Simulation summary

Crystal & System & Method & Remark & Core-level Pt 4f7/2 binding-energy shift (relative to Pt bonded to 8 C in gaseous Pt(MeCp)Me3) [eV] & Initial-state part of the Pt 4f7/2 shift (relative to Pt bonded to 8 C in gaseous Pt(MeCp)Me3) [eV] & Final-state (screening) part of the Pt 4f7/2 shift (relative to Pt bonded to 8 C in gaseous Pt(MeCp)Me3) [eV] \\
\hline
a-Al$_{2}$O$_{3}$ (7.2 F/nm²) & Pt atom (bonded to 8 C) of intact adsorbed Pt(MeCp)Me3, adsorption density 0.90 nm⁻² & r²SCAN ΔSCF on r²SCAN+rVV10 geometries & not checked against measurements; one small patch, and a learned potential made the glass; the surface is metastable, as it has a lower form; less sure for a transition metal in a compound & 0.82 & 1.56 & -0.74 \\